## Sc2Rh5SiB2 in P4/mbm, holes
r2SCAN with spin–orbit coupling results
remark: The undoped crystal's own electrons and holes change the coefficient by 10 μV/K or more up to 10²¹ per cm³ at 300 K, up to 10²¹ at 600 K and up to 10²¹ at 900 K, and the second set's often at heavier doping and lower temperature too. Those values, of which some even have their sign reversed, hang on the overlap, and on giving electrons and holes the same relaxation time. r2SCAN can close a real gap. HSE06 gives these bands no gap
Seebeck coefficient at 600 K (doping 1e+18 per cm³): -22 μV/K
Seebeck coefficient at 600 K (doping 1e+19 per cm³): -22 μV/K
Seebeck coefficient at 600 K (doping 1e+20 per cm³): -23 μV/K
Seebeck coefficient at 600 K (doping 1e+21 per cm³): -29 μV/K

## Rb2Sn2O3 in R-3m, #166, electrons
r2SCAN with spin–orbit coupling results
Seebeck coefficient at 600 K (doping 1e+18 per cm³): -492 μV/K
Seebeck coefficient at 600 K (doping 1e+19 per cm³): -301 μV/K
Seebeck coefficient at 600 K (doping 1e+20 per cm³): -151 μV/K
Seebeck coefficient at 600 K (doping 1e+21 per cm³): -56 μV/K

## α-SrGe(PO4)2, holes
HSE06 with spin–orbit coupling results
Seebeck coefficient at 600 K (doping 1e+18 per cm³): 724 μV/K
Seebeck coefficient at 600 K (doping 1e+19 per cm³): 526 μV/K
Seebeck coefficient at 600 K (doping 1e+20 per cm³): 331 μV/K
Seebeck coefficient at 600 K (doping 1e+21 per cm³): 152 μV/K

## Sr4Al6O12(SO4) in I-43m, electrons
r2SCAN with spin–orbit coupling results
Seebeck coefficient at 600 K (doping 1e+18 per cm³): -495 μV/K
Seebeck coefficient at 600 K (doping 1e+19 per cm³): -300 μV/K
Seebeck coefficient at 600 K (doping 1e+20 per cm³): -125 μV/K

## Li2PdF6 in P4_2/mnm, #136, electrons
HSE06 with spin–orbit coupling results
Seebeck coefficient at 600 K (doping 1e+18 per cm³): -832 μV/K
Seebeck coefficient at 600 K (doping 1e+19 per cm³): -633 μV/K
Seebeck coefficient at 600 K (doping 1e+20 per cm³): -435 μV/K
Seebeck coefficient at 600 K (doping 1e+21 per cm³): -233 μV/K

## LiNbWO6 in P-42_1m, #113, holes
r2SCAN with spin–orbit coupling results
Seebeck coefficient at 600 K (doping 1e+18 per cm³): 698 μV/K
Seebeck coefficient at 600 K (doping 1e+19 per cm³): 499 μV/K
Seebeck coefficient at 600 K (doping 1e+20 per cm³): 302 μV/K
Seebeck coefficient at 600 K (doping 1e+21 per cm³): 114 μV/K

## CaZrGeO5 in P-1, #2, electrons
HSE06 with spin–orbit coupling results
Seebeck coefficient at 600 K (doping 1e+18 per cm³): -505 μV/K
Seebeck coefficient at 600 K (doping 1e+19 per cm³): -309 μV/K
Seebeck coefficient at 600 K (doping 1e+20 per cm³): -134 μV/K
Seebeck coefficient at 600 K (doping 1e+21 per cm³): -38 μV/K

## K2Se2 in P-62m, #189, electrons
HSE06 with spin–orbit coupling results
Seebeck coefficient at 600 K (doping 1e+18 per cm³): -610 μV/K
Seebeck coefficient at 600 K (doping 1e+19 per cm³): -414 μV/K
Seebeck coefficient at 600 K (doping 1e+20 per cm³): -232 μV/K
Seebeck coefficient at 600 K (doping 1e+21 per cm³): -99 μV/K